diffusion of the pair of substitutional S and a vacancy on Si sites along the (114)[1-10] symmetric tilt grain boundary in C11b WSi2 / DFT (r2SCAN) (remark: not checked against measurements) / E_seg relative to the same defect in bulk WSi2 (negative = bound): -2.48 eV